DFT results

| compound | case | theory | remark | vacuum level offset between the modified and unmodified surfaces (modified minus unmodified), referenced to the bulk-like region of the slab [eV] |
|---|---|---|---|---|
| initially clean (100) surface of MgO after 8.5 O per nm² have each been replaced by 2 F | 1.41 nm^2 surface supercell | RPBE//r2SCAN+rVV10 | a rebuilt layer, which a real surface needn't reach | 1.58 |
| initially bare bixbyite Y2O3(111) surface at an adsorbed HCl coverage of 6.2 nm⁻² | 1.94 nm^2 surface supercell | HSE06//r2SCAN+rVV10 | a rebuilt layer, which a real surface needn't reach | 1.02 |
| initially bare Si(100), with buckled dimers (p(2×2)), after adsorbing 5.1 HCl per nm² | 1.18 nm² cell | rev-vdW-DF2//r2SCAN+rVV10 | a rebuilt layer, which a real surface needn't reach; r2SCAN+rVV10 missed its lab check on level shifts | 0.50 |
| hydroxylated monoclinic HfO2(-111), with 2.3 terminal OH and 2.3 bridging OH per nm², after replacing 0.8 OH per nm² by Br | 1.31 nm² cell | RPBE//r2SCAN+rVV10 | - | -0.12 |
| (100)-(2×1) Si0.5Ge0.5 with a single Cl on each dimer atom, after trading 0.8 Cl per nm² for F | 1.23 nm^2 surface supercell | HSE06//r2SCAN+rVV10 | one random arrangement of the alloy; r2SCAN+rVV10 missed its lab check on level shifts | 0.07 |
| initially bare GaN(10-10), after replacing 1.0 N per nm² by 3 Cl each | 0.99 nm² cell | rev-vdW-DF2//r2SCAN+rVV10 | - | 1.12 |
| hydroxylated wurtzite ZnO(0001) (5.6 bridging OH/nm²) with 3.7 OH/nm² exchanged for Br | 1.08 nm^2 surface supercell | RPBE//r2SCAN+rVV10 | the polar slab has an unscreened field | 2.24 |
| rearranged form of α-cristobalite SiO2(101) with NH2, after replacing 4.9 NH2 per nm² by Cl | 1.63 nm^2 surface supercell | r2SCAN+rVV10 | the surface is metastable, as it has a lower form | 2.12 |